rev-vdW-DF2//r2SCAN+rVV10 gives the reaction O-H* + HfCp(NMe2)3 → O-Hf(C5H5)(NMe2)2* + HNMe2 (HfCp(NMe2)3 = (cyclopentadienyl)tris(dimethylamido)hafnium) on hydroxylated α-cristobalite SiO2(101) (4.9 single silanols/nm²) (1.63 nm² cell) (remark: r2SCAN+rVV10 missed its lab check on barriers; a lower path may exist) a surface reaction barrier starting from the adsorbed state of 0.08 eV and a transition-state energy relative to the separated reactants of -0.93 eV.
transition-state theory on r2SCAN+rVV10 gives the reaction N-H* + MoOCl4 → N-MoCl4(OH)* on NH-covered TiN(111) with one group on every site that the next nitrogen layer would occupy (0.93 nm² cell, gas at 10 Pa) (remark: this method missed its lab check on sticking probabilities; crowded by its periodic images; the adsorbed molecule is an ion) a log10(A / s⁻¹) for the reaction from the adsorbed state at 250 °C of 13.0 and a log10 k_fwd (k_fwd in s⁻¹, adsorbed reactant) at 250 °C of 1.4.
transition-state theory on ωB97M-V//r2SCAN+rVV10 predicts that the reaction O-H* + HfCl4 → O-HfCl3* + HCl at a full inhibitor layer of acetylacetone (enol) (bound by Hacac + OH* → C5H7O2* + H2O; 3.3 per nm²) on a-HfO2 with an OH site density of 6.7 sites/nm² (1.19 nm² cell, gas at 10 Pa) (remark: not checked against measurements; from a constrained structure, not a true saddle; one patch of a glass that a learned potential made; the inhibitors move aside, over an unknown barrier; the top may be a constrained point on the way into the layer; with estimated vibrations) has a log10 of the net rate per site in s⁻¹ at 150 °C, ignoring competing reactions of 1.0, a log10 of the net rate per site in s⁻¹ at 250 °C, ignoring competing reactions of 0.5 and a log10 of the net rate per site in s⁻¹ at 350 °C, ignoring competing reactions of 0.3.
transition-state theory on r2SCAN+rVV10 predicts that the reaction [C12H28NSi]* + HfCp(NMe2)3 → NMe2* + [C12H28NSi]Hf(C5H5)(NMe2)2* (HfCp(NMe2)3 = (cyclopentadienyl)tris(dimethylamido)hafnium) at a full inhibitor layer of (dimethylamino)dimethyl(octyl)silane (bound by SiMe2(nOct)(NMe2) → SiC12H28N* + ½ H2; 1.9 per nm²) on bare Ru(0001) surface (1.57 nm² cell, gas at 10 Pa) (remark: not checked against measurements; from a constrained structure, not a true saddle; with estimated vibrations) has a log10(A / s⁻¹) for the reaction from the adsorbed state at 250 °C of 8.4.
transition-state theory on rev-vdW-DF2//r2SCAN+rVV10 predicts that the reaction Hf(NMe2)4 → C8H23HfN4* + H* (by C-H scission; Hf(NMe2)4 = tetrakis(dimethylamido)hafnium) at a full inhibitor layer of phenylphosphonic acid (bound by PhPO3H2 → PC6H6O3* + ½ H2; 2.0 per nm²), less one molecule per cell, on bare W(110) surface (1.48 nm² cell, gas at 10 Pa) (remark: not checked against measurements; with estimated vibrations) has an Arrhenius parameter Ea for the rate constant from the adsorbed state at 250 °C of 0.28 eV, a log10 k_fwd (k_fwd in s⁻¹, adsorbed reactant) at 250 °C of 10.4, a log10 of the rate constant of the reverse reaction in s⁻¹ at 250 °C of 7.0 and a log10 of the reactive sticking probability at 250 °C of 0.0.
transition-state theory on r2SCAN+rVV10 gives the reaction [C5H9O2]* + HfCl4 → Cl* + [C5H9O2]HfCl3* at a full inhibitor layer of pivalic acid (bound by tBuCOOH → C5H9O2* + ½ H2; 3.4 per nm²) on bare Cu(111) (1.48 nm² cell, gas at 10 Pa) (remark: not checked against measurements; from a constrained structure, not a true saddle; the top may be a constrained point on the way into the layer; with estimated vibrations) a log10(A / s⁻¹) for the reaction from the adsorbed state at 250 °C of 12.7, a log10 k_fwd (k_fwd in s⁻¹, adsorbed reactant) at 250 °C of 8.0 and a log10 of the forward rate per site in s⁻¹ at 250 °C, ignoring the reverse reaction of -2.1.
optB88-vdW//r2SCAN+rVV10 gives the reaction O-H* + Ru(PhEt)(Et-chd) → O-Ru(Et-chd)(PhEt·H)* (Ru(PhEt)(Et-chd) = (1-ethyl-1,4-cyclohexadiene)(ethylbenzene)ruthenium) on amorphous Si2N2O (1.7 NH2/nm², 3.4 OH/nm², 3.4 NH/nm²) (1.18 nm² cell) (remark: not checked against measurements; its edge-sharing tetrahedra may be unusually reactive; one patch of a glass that a learned potential made; the slab has a lower form) a reaction energy from the separated reactants to the adsorbed products, with the surface annealed of -0.16 eV.